Simulation summary

Compound & Space group & Case & Functional & Remark & Result \\
\hline
antiferrodistortive TiSrO$_{3}$ & - & scandium substitutional on titanium, charge -1, atom: Sr with 12 O at 2.59 to 2.95 Å, 3.4 Å from the defect & r²SCAN ΔSCF & such values missed their lab check, which had only other elements & Sr 3d core-electron binding energy shift (ΔCEBE) relative to the pristine lattice 0.04 eV; Sr 3d initial-state CLS vs. defect-free bulk 0.05 eV; core-hole screening component of the strontium 3d XPS chemical shift vs. the defect-free crystal -0.01 eV \\
monoclinic ZrO$_{2}$ & P2$_{1}$/c, no. 14 & complex of a chlorine substitutional on oxygen and a strontium substitutional on zirconium, charge +3, on the O site with 3 Zr at 2.05 to 2.16 Å, atom: Sr with 7 O at 2.24 to 2.82 Å and 1 Cl at 3.09 Å, part of the defect & HSE06 ΔSCF on r²SCAN geometries & such values missed their lab check, which had only other elements & Sr 3d core-level binding energy shift relative to substitutional Sr on the Zr site in charge state -2 2.50 eV \\